Calculations on Sc$_3$O$_2$F$_5$ (Pnma) with r2SCAN meta-GGA yield a m$_e$* along a of 4.7 m_0, an electron effective mass along [001] of 5.2 m_0 and an electron effective mass along [010] of 8.0 m_0.